DFT results

Na3Fe3PtO8 (space group R-3m, No. 166)
functional: DFT (PBEsol)
remark: not the ground state; doubtful: the cells may be in different spin or electronic states, so their differences needn't come from the stated change
DOS within ~0.4 eV of E_F: 0.495 states/eV per atom
spin polarization ratio near the Fermi energy: -10.22 %
largest atomic spin magnetic moment: 3.841 μ_B

MnHfO3 (space group R-3)
functional: SevenNet-l3i5 (machine-learned potential)
remark: without LO-TO splitting
highest optical phonon frequency at Γ: 616 cm⁻¹

ordered SnSe0.5Te0.5 (space group Pmn21, No. 31)
functional: DFT (r2SCAN)
CBM effective mass: 0.21 m₀

KBaSnNbO6 (space group F-43m, No. 216)
functional: hybrid DFT (HSE06)
theoretical smallest valence-to-conduction band gap at the same k-point: 4.759 eV

RbAu (space group Pm-3m, No. 221)
functional: DFT (r2SCAN)
theoretical energy band gap: 0.5 eV

TiNbN2 (space group P2/m, No. 10), +0.8% (001) biaxial strain
functional: DFT-LDA
longest Ti bond length in the first coordination shell: 2.156 Å
ε_⊥ (normal to the (001) plane): -0.759 %

TiAl (space group P-6m2, No. 187), pressure: 4 GPa
functional: DFT (PBEsol)
a: 2.809 Å
lattice constant c: 4.579 Å
crystallographic density D_x: 3.971 g cm⁻³
average nearest-neighbor distance ⟨d_NN⟩: 2.806 Å
d_min(Ti–first shell): 2.806 Å
longest Ti bond length in the first coordination shell: 2.809 Å
expt.: TiAl (γ, tetragonal, P4/mmm) at ambient pressure: density = 3.84 g/cm³

PdCo2NiSi8 (space group C2/m, No. 12)
functional: LAK
remark: doubtful: it includes the strain energy of another functional's geometry
formation energy: -0.1 eV atom⁻¹

Hf4ZrTa5Si6 (space group P3, No. 143), +3.6% biaxial (0001) strain at constant perpendicular cell length
functional: DFT (PBEsol)
average nearest-neighbor distance ⟨d_NN⟩: 2.706 Å
d_min(Ta–first shell): 2.653 Å
longest Ta bond length in the first coordination shell: 2.914 Å

In2GaAl3N6 (space group Cm, No. 8), +1.5% (001) biaxial strain
functional: DFT (PBEsol)
a: 12.21 Å
cell parameter along the b axis: 3.295 Å
lattice constant c: 7.629 Å
crystallographic density D_x: 5.209 g cm⁻³
average nearest-neighbor distance ⟨d_NN⟩: 1.948 Å
d_min(N–first shell): 1.884 Å

Nb2O5 (space group Pbam, No. 55)
functional: SevenNet-0 (machine-learned potential)
E − E(I4/mmm): -57.04 meV per atom

BaSrZr2O6 (space group Fm-3m, No. 225), -2.4% (001) biaxial strain
functional: DFT-LDA
remark: doubtful
hole effective mass m_h* harmonically averaged over directions: 1.191 m₀

mixed-valence perovskite CsAuCl3, +0.8% uniaxial deformation along [001]
functional: DFT (PBEsol)
mean transverse normal strain: -0.076 %

Ga2Al2PAs3 (space group P-4m2, No. 115), -0.5% (001) biaxial strain
functional: DFT (PBEsol)
V/N: 22 Å^3/atom

InAl7N8 (space group P4/mmm)
functional: PET-OMat-S (machine-learned potential)
V/N: 9 Å^3/atom

Ag2CuAl (space group P4/mmm, No. 123), pressure: 8 GPa
functional: DFT (PBEsol)
DOS within ~0.2 eV of E_F: 0.278 states/eV per atom
average v_F: 11.13 10⁵ m/s